Simulation summary

* orthorhombic Cd₂I₃Br (131) in Cmc2₁, #36: r²SCAN surface energy 0.10 J m-2
* Cu3In(BO3)2 in R-3, (11-26) surface: r²SCAN (remark: may be polar) surface energy 0.80 J m-2